rMS-RPBEl run on tetragonal barium gold gallium germanide (Ba₂AuGa₃Ge₄) (space group P4̄m2), neutral Ga vacancy defect (5-fold site), 30-atom cell finished: density of states within about 0.4 eV of the Fermi level = 0.376 states/eV per atom
vdW-DF2 run on Rb2GeClBr3 (space group Immm), neutral Br vacancy (6-fold site), 35-atom cell finished: net spin moment of the cell = 1 μB, largest spin moment on one atom = 0.301 μB
r2SCAN run on tetragonal strontium iridium copper oxide (Sr₂IrCuO₆) (space group I4/m), (100) surface, 5.3 Å film (remark: not the ground state) finished: largest spin moment on one atom = 0.450 μB
PBEsol run on cabriite (Pd₂CuSn), neutral Sn-on-Cu antisite (next to 2 Cu, 6 Pd and 4 Sn), 32-atom cell, from the pure elements finished: formation energy = 0.7 eV
r2SCAN run on orthorhombic intermetallic Ru₂SnPb₃ (space group Fmm2) finished: mean distance from Pb to its 15 nearest neighbours = 3.319 Å
r²SCAN+rVV10 run on orthorhombic tungsten selenide (WSe₃) (space group Cmcm) finished: formation energy = 0.0 eV/atom
HSE06 run on rhombohedral Sb₄Te₃ (space group R3̄m), (112̄0) surface, 6.5 Å film finished: theoretical band gap = 0.0 eV
LDA run on aluminum chloride (AlCl₃), Sn-for-Al substitution in a sheet, 1 in 8 finished: net spin moment of the cell = 1 μB, largest spin moment on one atom = 0.383 μB
MACE-MPA-0 (machine-learned potential) run on tetragonal magnesium cobalt germanide (MgCoGe) (space group P4/nmm) finished: formation energy = -0.3 eV/atom
r2SCAN run on VNbO4 (space group C2/m), (110) surface, 7.3 Å film finished: net magnetic moment = 0.3 μB/atom
MACE-MPA-0+D3(BJ) (machine-learned potential) run on chalcopyrite CuGaS₂ (space group I4̄2d), I-for-S substitution, 1 in 16 finished: substitution energy = 1.3 eV
r2SCAN run on Sc3Se2S2 (space group C2/m), (001) surface, 6.4 Å film finished: density of states within about 0.2 eV of the Fermi level = 0.403 states/eV per atom